DFT results

When the (101) surface of YRuSb2 (space group P4/nmm) (11.8 Å film) is calculated with DFT (PBEsol), the surface energy per unit area is 1.13 J/m².

We ran r²SCAN+SOC on the (010) surface of monoclinic Cu2HgGeS3Te (space group Cm) (slab thickness = 7.9 Å) (remark: doubtful: it includes the strain energy of another functional's geometry) and found that its surface energy per unit area is 0.36 J/m².

When the (101) surface of Y3AgZn2 (space group P4/mmm) (10.1 Å film) is calculated with WC (remark: doubtful: it includes the strain energy of another functional's geometry), the surface energy per unit area is 1.38 J/m².

We ran MACE-MPA-0 (machine-learned potential) on the (10-10) surface of trigonal Ru2Ir (space group P-3m1) (slab thickness = 9.4 Å) and found that its surface energy per unit area is 2.80 J/m².

When the (101) surface of tetragonal Nb4BSi (space group P4/mcc) (slab thickness = 5.7 Å) is calculated with DFT (PBEsol), the surface energy per unit area is 2.89 J/m².

When the (100) surface of tetragonal Hf3NbCN2 (space group I4mm) (slab thickness = 6.7 Å) is calculated with MACE-MPA-0 (machine-learned potential), the surface energy per unit area is 1.71 J/m².

We ran WC on the (001) surface of cubic Ba2P (space group Fd-3m) (slab thickness = 13.1 Å) (remark: doubtful: it includes the strain energy of another functional's geometry) and found that its surface energy per unit area is 0.46 J/m².

We ran r²SCAN+SOC on the (100) surface of monoclinic ordered In0.4Al0.6P0.4As0.6 (space group C2) (slab thickness = 4.5 Å) (remark: doubtful: it includes the strain energy of another functional's geometry) and found that its surface energy per unit area is 1.22 J/m².

When the (101) surface of Hf5SnSb2 (space group I4/mcm) (12.5 Å film) is calculated with DFT (PBEsol), the surface energy per unit area is 1.41 J/m².

When the (101) surface of tetragonal Ag7Cu3 (space group P4/mmm) (slab thickness = 8.4 Å) is calculated with DFT (PBEsol), the surface energy per unit area is 1.38 J/m².

When the (010) surface of orthorhombic MnFe4 (space group Fmmm) (slab thickness = 5.9 Å) is calculated with MEAM (force field), the surface energy per unit area is 2.18 J/m².

When the (100) surface of stannite CuZn2InS4 (slab thickness = 5.4 Å) is calculated with HISS (remark: doubtful: it includes the strain energy of another functional's geometry), the surface energy per unit area is 1.73 J/m².

When the (100) surface of Y2ZrCo2 (space group Immm) (7.5 Å film) is calculated with r2SCAN meta-GGA, the surface energy per unit area is 1.43 J/m².

We ran r2SCAN meta-GGA on the (010) surface of RuAl2 (space group Fddd) (6.0 Å film) and found that its surface energy per unit area is 2.57 J/m².

We ran DFT (PBEsol) on the (100) surface of tetragonal NbSn2 (space group I4/mcm) (slab thickness = 10.3 Å) and found that its surface energy per unit area is 1.71 J/m².

When the (010) surface of orthorhombic Ag5Cu4 (space group Fmmm) (slab thickness = 8.1 Å) is calculated with HSE06 hybrid DFT (remark: doubtful: it includes the strain energy of another functional's geometry), the surface energy per unit area is 0.99 J/m².

When the (110) surface of tetragonal ScTiO (space group P4/nmm) (slab thickness = 8.9 Å) is calculated with LDA+U (remark: doubtful: it includes the strain energy of another functional's geometry), the surface energy per unit area is 1.65 J/m².

We ran MACE-MPA-0 (machine-learned potential) on the (100) surface of α-Sr2VO4 (space group I4/mmm) (5.7 Å film) and found that its surface energy per unit area is 0.92 J/m².

We ran HSE06 hybrid DFT on the (11-20) surface of rhombohedral InBiO2 (space group R-3m) (slab thickness = 8.4 Å) (remark: doubtful: it includes the strain energy of another functional's geometry) and found that its surface energy per unit area is 0.86 J/m².

When the (11-20) surface of rhombohedral ScInSe2 (space group R3m) (slab thickness = 7.6 Å) is calculated with HISS+SOC (remark: doubtful: it includes the strain energy of another functional's geometry), the surface energy per unit area is 0.47 J/m².

We ran HSE06 hybrid DFT on the (100) surface of CaCu2Al2 (space group I4/mmm) (4.1 Å film) (remark: doubtful: it includes the strain energy of another functional's geometry) and found that its surface energy per unit area is 1.09 J/m².

We ran PET-OMAD-S (machine-learned potential) on the (11-20) surface of rhombohedral RhPtCu2 (space group R3m) (slab thickness = 4.0 Å) and found that its surface energy per unit area is 2.24 J/m².

We ran DFT (PBEsol) on the (001) surface of BaAuGa2 (space group Cmcm) (7.2 Å film) and found that its surface energy per unit area is 0.73 J/m².

We ran DFT-LDA on the (001) surface of SrP2 (space group P21/c) (5.9 Å film) (remark: doubtful: it includes the strain energy of another functional's geometry) and found that its surface energy per unit area is 0.66 J/m².

When the (10-10) surface of Hf6VAs2 (space group P-62m) (6.4 Å film) is calculated with r2SCAN meta-GGA, the surface energy per unit area is 1.63 J/m².

When the (110) surface of LaSc2Al3 (space group P4/mmm) (12.2 Å film) is calculated with DFT-LDA (remark: doubtful: it includes the strain energy of another functional's geometry), the surface energy per unit area is 1.32 J/m².

We ran vdW-DF3-opt1 on the (11-20) surface of Sc2O (space group P-3m1) (4.8 Å film) (remark: doubtful: it includes the strain energy of another functional's geometry) and found that its surface energy per unit area is 1.48 J/m².

We ran r²SCAN+rVV10 on the (100) surface of tetragonal KNaLaNbO5 (space group P4/nmm) (slab thickness = 11.5 Å) and found that its surface energy per unit area is 1.08 J/m².

We ran r2SCAN meta-GGA on the (110) surface of Li2CaGe (space group Fm-3m) (11.6 Å film) and found that its surface energy per unit area is 0.81 J/m².

We ran DFT (PBEsol) on the (100) surface of tetragonal ordered Mg0.4Zn0.6Te (space group I-4m2) (slab thickness = 8.8 Å) and found that its surface energy per unit area is 0.33 J/m².

We ran HSEsol on the (110) surface of orthorhombic MgNiSi (space group Pnma) (slab thickness = 10.1 Å) (remark: doubtful: it includes the strain energy of another functional's geometry) and found that its surface energy per unit area is 1.85 J/m².

We ran DFT (PBEsol) on the (11-20) surface of rhombohedral CaHgBr2 (space group R-3m) (slab thickness = 18.7 Å) (remark: doubtful: the cells may differ in a second way, such as a distortion that only some of them made, so their differences needn't come from the stated change) and found that its surface energy per unit area is 0.21 J/m².